HSE06-D3(BJ)//r2SCAN+rVV10 predicts that the ligand transfer F* + AlCl(CH3)2 → Cl* + AlF(CH3)2, which hands Cl to a top Al atom (originally bonded to 5 F) on α-AlF3(01-12) at its fivefold site (1.92 nm² cell) (remark: not checked against measurements; the ligand ends on another atom) has a ΔE_rxn from the most strongly bound state found to the separated products of 2.78 eV.
r2SCAN+rVV10 predicts that the reaction SbH* → Sb* + H* (decomposition of an adsorbed fragment; the group's H moves to a surface Si atom that is two bonds from its site) bridging the two atoms of one dimer (Si and Si) on otherwise bare Si₀.₅Ge₀.₅(001)-2×1 surface, biaxially strained by −2.0% to match the in-plane lattice of Si (2.36 nm² supercell) (remark: not checked against measurements; one random arrangement of the alloy) has an energy of reaction of -0.24 eV and a reaction energy to the product, at the best site found of -0.38 eV.
RPBE//rev-vdW-DF2 gives cyclo[C(CHCH₃)CH(O)CHCHCH]* + O* → cyclo[C(CHCH₂)CH(O)CHCHCH]* + OH* on Rh(100) (remark: not checked against measurements) a ΔE_rxn (species adsorbed separately) of -0.33 eV.
rev-vdW-DF2//r2SCAN+rVV10 predicts that the reaction Bi (adatom) + Si (top layer) → Bi (top layer) + Si (adatom) (an adatom's exchange into the top layer) on bare Si(001)-(2×1) surface, biaxial strain −3.0% (2.22 nm² supercell) (remark: not checked against measurements) has an energy of reaction of -0.04 eV and a reaction energy to the product, at the best site found of -0.13 eV.
HSE06-D3(BJ)//r2SCAN+rVV10 predicts that the reaction SiH3* + H* → SiH4(g) (recombinative desorption) at two neighbouring top atoms (N-SiH3 and N-H) on InN(0001̄) with H background coverage around the reaction site (3/4 ML H, 1.30 nm² supercell) (remark: not checked against measurements) has a ΔE_rxn (separated products) of 5.59 eV.
optB88-vdW//rev-vdW-DF2 gives the reaction SiHF₃* → SiF₃* + H* on Si-terminated ZrSi₂(021) (axes c < a < b) (remark: not checked against measurements) a ΔE_rxn (species adsorbed separately) of -1.08 eV.
r2SCAN+rVV10//rev-vdW-DF2 predicts that CH₃C(C)CH* → CH₃CC* + CH* on the Al/Cu-terminated θ-CuAl₂(101) surface (remark: not checked against measurements) has a ΔE_rxn (species adsorbed separately) of 0.97 eV.
HSE06-D3(BJ)//r2SCAN+rVV10 with a ωB97M-V cluster correction predicts that the reaction H2 → H* + H* (dissociative adsorption) on bare α-quartz SiO2(0001), closed by siloxane bridges (1.44 nm² cell) (remark: not checked against measurements; another bond may react more easily; may be largely strain) has a relative energy of the product (non-interacting reactants taken as zero) of 2.44 eV.
rev-vdW-DF2 predicts that the reaction Ru(C2H5)Cp(CO)2* + O* → Ru(C2H4)Cp(CO)2* + OH* on Ru(10-11) (remark: this method puts whole depositions too far uphill; a ligand is bound by another atom than usual; an adsorbate's ring lies on the surface, and has nearly left its metal) has a ΔE_rxn (species adsorbed separately) of -1.10 eV.
rev-vdW-DF2//r2SCAN+rVV10 predicts that the ligand transfer O* + COCl2 → O-COCl* + Cl*, which hands Cl to a top Al atom (originally bonded to 3 O) on bare α-Al2O3(0001) (1.37 nm² cell) (remark: not checked against measurements; includes a rearrangement of the surface) has an energy change from the separated reactants to the product of -2.31 eV.
r2SCAN+rVV10//rev-vdW-DF2 gives Al(N(CH₃)₂)Cl* -> AlCl* + N(CH₃)₂* on D023-ZrAl₃(110), Al terminated (remark: this method puts whole depositions too far uphill) a ΔE_rxn (species adsorbed separately) of 0.11 eV.
r2SCAN on r2SCAN+rVV10 geometries gives the reaction Ge-Se + HCl → Ge-Cl + H-Se of one molecule with one Ge-Se bond in a-GeSe (a 2.4 Å bond chosen as representative, in a 96° Ge–Se–Ge bridge, with 2 Se and 2 Ge on the attacked Ge and 2 Ge on the leaving Se) (remark: the same calculation in r2SCAN+rVV10 missed its lab check on reaction energies; a learned potential made the glass; the attacked bond doesn't fully break) a reaction energy relative to the gas-phase molecule and the pristine glass (negative = exothermic) of 1.37 eV.
r2SCAN+rVV10//rev-vdW-DF2 predicts that the reaction Ti(Cp)* → Ti* + (Cp)* on Si/Ti-terminated Ti5Si3(0001) (remark: this method puts whole depositions too far uphill; run without spin, with rev-vdW-DF2's change with spin added; the program warned about an electronic state) has a ΔE_rxn (species adsorbed separately) of 0.65 eV.
rev-vdW-DF2//r2SCAN+rVV10 gives the reaction AsH2* + H* → AsH* + H2(g) (elimination from an adsorbed fragment; the group's H leaves with the other site's H, and its As atom bonds to that site) at two bonded surface atoms (In-AsH2 and As-H) on otherwise adsorbate-free InAs(110) surface (1.57 nm² supercell) (remark: not checked against measurements; the surface rearranged as it relaxed) a ΔE_rxn (separated products) of 0.45 eV, a ΔE_rxn (adsorbed products, before desorption) of 0.40 eV and a ΔE_des of the gaseous product of 0.06 eV.
optB88-vdW//rev-vdW-DF2 gives the reaction SiN(CH3)2* → N(CH3)2* + Si* on Ru/Si-terminated CsCl-type RuSi(110) precovered with 14.4 Si per nm² (supercell area of 0.97 nm²) (remark: not checked against measurements; the surface itself rearranges; an adsorbed state may be short-lived) a ΔE_rxn (species adsorbed separately) of 0.02 eV.
PBE0-D3(BJ) on r2SCAN+rVV10 geometries predicts that the reaction Hf-N + HCl → Hf-Cl + H-N of one molecule with one Hf-N bond in a-Hf₂Si₂O₅N₂ (lowest located in a site search for this bond type) (remark: the same calculation in r2SCAN+rVV10 missed its lab check on reaction energies; a learned potential made the glass; the search is unsure in glasses with a metal; the attacked bond doesn't fully break) has a reaction energy relative to the gas-phase molecule and the pristine glass (negative = exothermic) of -1.64 eV.
optB88-vdW//rev-vdW-DF2 gives the reaction CH2CCH* → CH2C* + CH* on Al-terminated Ni2Al3(10-11) (remark: not checked against measurements) a ΔE_rxn (species adsorbed separately) of -0.80 eV.
RPBE//r2SCAN+rVV10 predicts that the ligand transfer F* + GaCl3 → Cl* + GaFCl2, which hands Cl to a top Li atom (originally bonded to 5 F) on LiF(100) (1.18 nm² cell) (remark: not checked against measurements; the product has a lower form) has a net reaction energy including product desorption, relative to the separated reactants of 1.86 eV.
RPBE//rev-vdW-DF2 predicts that the dissociation step *Hf(NH)Br → *HfBr + *NH on the (100) facet of HfN terminated by both Hf and N (remark: this method puts whole depositions too far uphill) has a ΔE_rxn (species adsorbed separately) of 2.15 eV.
PBE0-D3(BJ) on r2SCAN+rVV10 geometries gives the reaction Si-Si + H2S → Si-SH + H-Si of one molecule with one Si-Si bond in hydrogenated amorphous silicon, with 10% H (modelled as H12Si108) (at one 2.45 Å bond picked for a low product, with the attacked Si bonded to 1 H and 3 Si, and the leaving Si to 4 Si at angles of 109°, 119° and 122° to the bond) (remark: the same calculation in r2SCAN+rVV10 missed its lab check on reaction energies; a learned potential made the glass; some cells of the glass have a lower form; includes a settling of the glass itself) a reaction energy relative to the gas-phase molecule and the pristine glass (negative = exothermic) of -2.07 eV.
optB88-vdW//rev-vdW-DF2 gives the reaction TaBr* → Ta* + Br* on Si-terminated TaSi2(10-12) precovered with 15.7 Si per nm² (1.53 nm² cell) (remark: this method puts whole depositions too far uphill; the surface itself rearranges; the layer rearranges into a lower form than its reference; an adsorbed state may be short-lived; the layer has a lower arrangement that the search missed; the layer is metastable) a ΔE_rxn (species adsorbed separately) of 0.78 eV.
PBE0-D3(BJ) on r2SCAN+rVV10 geometries predicts that the reaction Zr-O + CH3OH → Zr-OCH3 + H-O of one molecule with one Zr-O bond in amorphous ZrO2 (at one 2.02 Å bond picked for a low transition state, with the attacked Zr bonded to 6 O, and the leaving O to 3 Zr at angles of 130° and 132° to the bond) (remark: the same calculation in r2SCAN+rVV10 missed its lab check on reaction energies; a learned potential made the glass; other bonds change too; the search is unsure in glasses with a metal; the attacked bond doesn't fully break) has a reaction energy relative to the gas-phase molecule and the pristine glass (negative = exothermic) of 0.30 eV.
r2SCAN+rVV10//rev-vdW-DF2 predicts that CHCC_ads → CCC_ads + H_ads on silicon-terminated Mo₅Si₃(110) (remark: not checked against measurements) has a ΔE_rxn (species adsorbed separately) of -0.18 eV.
RPBE//rev-vdW-DF2 gives the step MoI₄* + Si* -> MoI₃* + SiI* over Mo/Si-terminated tetragonal-phase MoSi₂(110) (remark: this method puts whole depositions too far uphill) a ΔE_rxn (species adsorbed separately) of 0.51 eV.
rev-vdW-DF2//r2SCAN+rVV10 predicts that the reaction Zn(C2H5)2(g) + NH2* → NH(ZnC2H5)* + C2H6(g) (exchange with a surface group; the two bonds swap partners) at a surface Al atom on otherwise clean AlN(10-10) (a neighbouring N bears H, 1.23 nm² cell) (remark: not checked against measurements) has an energy of the separated products relative to the separated reactants of -1.59 eV, a relative energy of the adsorbed product state before desorption (separated reactants = 0) of -2.01 eV and an energy required to desorb the gaseous product of 0.42 eV.
RPBE//rev-vdW-DF2 predicts that the reaction SiH2Cl2* → SiHCl2* + H* on Si-terminated PtSi(011) (axes b < a < c) precovered with 15.8 Si per nm² (1.58 nm² cell) (remark: not checked against measurements; the surface itself rearranges; the layer rearranges into a higher form than its reference, and a lower one may exist; the layer rearranges into a lower form than its reference; an adsorbed state may be short-lived; the search may have missed a lower arrangement of the layer) has a ΔE_rxn (species adsorbed separately) of -1.07 eV.
rev-vdW-DF2 predicts that Al(CH₃CH(CH₂)CH₃)3Cl* ⟶ Al(CH₃CH(CH₂)CH₃)3* + Cl* over Al/Cu-terminated η2-CuAl(001) (cell axes b < c < a) (remark: this method puts whole depositions too far uphill; a pose with a barely broken bond is lower) has a ΔE_rxn (species adsorbed separately) of -0.10 eV.
PBE0-D3(BJ) on r2SCAN+rVV10 geometries gives the reaction Ca-O + HF → Ca-F + H-O of one molecule with one Ca-O bond in amorphous CaMgSi2O6 (at one 2.29 Å bond picked for a low transition state, with the attacked Ca bonded to 7 O, and the leaving O to 1 Si, 1 Mg and 1 Ca at angles of 93° and 143° to the bond) (remark: the same calculation in r2SCAN+rVV10 missed its lab check on reaction energies; a learned potential made the glass; other bonds change too; the search is unsure in glasses with a metal; the molecule falls apart with no barrier; includes a lasting rearrangement of the glass) a reaction energy relative to the gas-phase molecule and the pristine glass (negative = exothermic) of -1.54 eV.
optB88-vdW//rev-vdW-DF2 predicts that the reaction Pt(CH3)2(cod)* + H* → Pt(CH3)(cod)* + CH4* on Pt(111) (cod: 1,5-cyclooctadiene) (remark: this method puts whole depositions too far uphill) has a ΔE_rxn (species adsorbed separately) of -0.57 eV.
optB88-vdW//rev-vdW-DF2 gives the reaction SiF2* → SiF* + F* on Si-terminated HfSi(210) (axes b < c < a) (remark: not checked against measurements) a ΔE_rxn (species adsorbed separately) of -0.08 eV.
r2SCAN+rVV10 gives the reaction O-H* + HfCl4 → O-HfCl3* + HCl (first ligand exchange) on hydroxylated monoclinic HfO2(-111), with 2.3 terminal OH, 2.3 bridging OH and 2.3 H2O per nm² (1.31 nm² cell) (remark: not checked against measurements) a ΔE_rxn (separated reactants → separated products, best site found) of -2.00 eV.
r2SCAN+rVV10 predicts that the ligand transfer F* + SiHCl(CH3)2 → Cl* + SiHF(CH3)2, which hands Cl to the added Zn atom (originally bonded to 5 F) on ZnF₂(110) with one added ZnF₂ unit (1.65 nm² supercell) (remark: not checked against measurements; the product has a lower form) has a ΔE_rxn from the most strongly bound state found to the separated products of 1.35 eV.